dipalladium silicide (Pd2Si) (No. 225), (111) surface, 13.1 Å slab
functional: LDA
remark: doubtful: it includes the strain energy of another functional's geometry
surface energy σ: 1.23 J m-2

Pt2Ni3(101) slab (No. 139), 5.3 Å slab
functional: HSE06
remark: doubtful: it includes the strain energy of another functional's geometry
surface energy σ: 1.73 J m-2

Nb5Mo3 (P4/mmm), (110) surface, 9.1 Å film
functional: r2SCAN
surface energy σ: 2.56 J m-2

YNiZn3(010) slab (No. 11), 8.0 Å slab
functional: r2SCAN+rVV10
surface energy σ: 1.51 J m-2

CaAg2Ga(11-20) slab (No. 166), 11.3 Å slab
functional: r2SCAN
surface energy σ: 0.96 J m-2

LaInOSe2(110) slab (No. 39), 7.9 Å slab
functional: r2SCAN
surface energy σ: 0.62 J m-2

Sc4Ir2Rh (R-3m), (0001) surface, 21.9 Å film
functional: LDA
remark: doubtful: it includes the strain energy of another functional's geometry
surface energy σ: 1.25 J m-2

CsCl-type AlY(110) slab, 12.6 Å slab
functional: PBEsol
surface energy σ: 1.26 J m-2

Ti8C2N(001) slab (No. 12), 4.5 Å slab
functional: r2SCAN
surface energy σ: 2.01 J m-2

TiSiGe (Fdd2), (010) surface, 6.5 Å film
functional: PET-OMat-S (machine-learned potential)
surface energy σ: 1.53 J m-2

Ta3VW2(110) slab (No. 123), 4.5 Å slab
functional: PBEsol
surface energy σ: 2.94 J m-2

YMnFeGe2 (I-4m2), (100) surface, 7.8 Å film
functional: HSE06
remark: doubtful: it includes the strain energy of another functional's geometry
surface energy σ: 1.66 J m-2

Nb2MnPd (P4/mmm), (110) surface, 4.1 Å film
functional: PET-OMat-S (machine-learned potential)
surface energy σ: 1.84 J m-2

Ca4In3(11-20) slab (No. 148), 14.5 Å slab
functional: HSE06
remark: doubtful: it includes the strain energy of another functional's geometry
surface energy σ: 0.67 J m-2

MgCdTe2 (C2/m), (010) surface, 10.5 Å film
functional: PBEsol
surface energy σ: 0.51 J m-2

TaAlB(100) slab (No. 63), 8.2 Å slab
functional: PET-OMat-S (machine-learned potential)
surface energy σ: 2.70 J m-2

LaY3S6(010) slab (No. 11), 4.0 Å slab
functional: HSE06
surface energy σ: 0.49 J m-2

KGdPdO3(100) slab (No. 12), 6.3 Å slab
functional: PET-OMat-S (machine-learned potential)
surface energy σ: 0.58 J m-2

Rb2ReBr6(110) slab (No. 225), 11.1 Å slab
functional: r2SCAN
remark: not the ground state
surface energy σ: 0.11 J m-2

RhPt(110) slab (No. 141), 9.5 Å slab
functional: r2SCAN+SOC
surface energy σ: 2.35 J m-2

IrGe4(001) slab (No. 68), 5.7 Å slab
functional: HSE06
remark: doubtful: it includes the strain energy of another functional's geometry
surface energy σ: 1.01 J m-2

TiIr8(110) slab (No. 139), 23.0 Å slab
functional: LDA
remark: doubtful: it includes the strain energy of another functional's geometry
surface energy σ: 3.77 J m-2

Zr2CoGe2(010) slab (No. 12), 3.9 Å slab
functional: PBEsol
surface energy σ: 2.16 J m-2

zirconium sulfocarbide MAX phase(11-20) slab, 5.1 Å slab
functional: r2SCAN
surface energy σ: 2.29 J m-2

HfCuZn(11-20) slab (No. 187), 12.8 Å slab
functional: LDA
remark: doubtful: it includes the strain energy of another functional's geometry
surface energy σ: 2.10 J m-2

Sr2CdO3(001) slab (No. 71), 10.4 Å slab
functional: PBEsol
surface energy σ: 1.10 J m-2

MgRuIrGe(110) slab (No. 216), 8.5 Å slab
functional: r2SCAN
surface energy σ: 1.81 J m-2

YbH2O2Cl (P21/m), (010) surface, 7.0 Å film
functional: SOGGA
remark: doubtful: it includes the strain energy of another functional's geometry
surface energy σ: 0.58 J m-2

uranium monosilicide (USi) (No. 62), (010) surface, 7.0 Å slab
functional: PBEsol
surface energy σ: 1.42 J m-2

SrZn2(10-10) slab (No. 194), 5.0 Å slab
functional: r2SCAN
remark: doubtful: it includes the strain energy of another functional's geometry
surface energy σ: 0.52 J m-2

ordered Hg0.25Zn0.75S0.75Te0.25(11-20) slab (No. 156), 8.0 Å slab
functional: r2SCAN
surface energy σ: 0.22 J m-2

Ir3Co4 (R3m), (11-20) surface, 5.2 Å film
functional: MACE-MPA-0 (machine-learned potential)
surface energy σ: 2.48 J m-2